DFT results

Experiment gives SrSe (NaCl type, Fm-3m) a band gap of 3.81 eV (single crystal, 2 K, indirect, X conduction band to Gamma valence band). rVV10 predicts that strontium monoselenide [P6_3/mmc] has a theoretical bandgap energy of 2.4 eV.
MS-PBEl gives TiAuAl [P-62m] (same cell size and shape as TiIrAl) a theoretical bandgap energy of 0.0 eV.
Measurements on SnBr2 (Pnma) find a band gap of 3.4 eV. DD-PBE0+SOC gives SnBr2 [C2/m] a theoretical bandgap energy of 2.6 eV.
HSE gives InGa2AlP4 [R3m] (on the lattice of InGa2AlAs4) a theoretical bandgap energy of 1.3 eV.
OFR2 gives Ti2RhPtPb2 [P-6m2] (same cell size and shape as Ti2RhPtAl2) a theoretical bandgap energy of 0.0 eV.
HSE gives PbCdSe2 [Pmc2_1] a theoretical bandgap energy of 2.0 eV.
r²SCAN gives Al7P4Sb3 [R3m] (same cell size and shape as Ga7P4Sb3) a theoretical bandgap energy of 0.5 eV.
revM06 predicts that In3GaTeS3 [Pm] (biaxially strained by +1% in the (001) plane) has a theoretical bandgap energy of 3.2 eV.
HSE gives MgRh2PdB [P4/mmm] a theoretical bandgap energy of 0.0 eV.
vdW-DF-cx gives Hf3CO2 [Immm] (+2% (001) biaxial strain, out-of-plane dimension fixed) a theoretical bandgap energy of 0.0 eV.
BLYP predicts that Ga5N2As3 [R3m] (9 GPa) has a theoretical bandgap energy of 0.0 eV.
HSE gives HgAlSeI [P3m1] (on the lattice of HgAlTeI) a theoretical bandgap energy of 1.4 eV.
MS0 predicts that HfTaV2C4 [Cmmm] has a theoretical bandgap energy of 0.0 eV.
HSE predicts that CsAgPbF6 [P312] has a theoretical bandgap energy of 3.0 eV.
r²SCAN gives EuMnSbF [Pmmn] a theoretical bandgap energy of 0.2 eV.
r²SCAN gives BaSrSeSO8 [P3m1] a theoretical bandgap energy of 4.9 eV.
r2SCAN+SOC gives Sr4As2BrI [R-3m] a theoretical bandgap energy of 1.7 eV.
HSEsol gives ZnPdNiIn [F-43m] a theoretical bandgap energy of 0.0 eV.
Experiment gives unstrained AgInTe2 (I-42d) a band gap of 1.0 eV (approximate). DD-RSH-CAM predicts that chalcopyrite silver indium ditelluride (under uniaxial strain of +0.75% in the [110] direction) has a theoretical bandgap energy of 1.1 eV.
SG4 predicts that In6GaAlP8 [R3m] has a theoretical bandgap energy of 0.6 eV.
r2SCAN+rVV10 gives CrNi4 [I4/m] (same cell size and shape as MoNi4) a theoretical bandgap energy of 0.0 eV.
WC predicts that CsYIn2Br6 [R3] has a theoretical bandgap energy of 2.8 eV.
LDA predicts that Be2C3 [Pnnm] (+2.4% uniaxial strain along [010]) has a theoretical bandgap energy of 0.9 eV.
rev-vdW-DF2 gives In3AlSe6 [R3] (+1.5% biaxial strain in the (0001) plane, other dimensions held) a theoretical bandgap energy of 0.0 eV.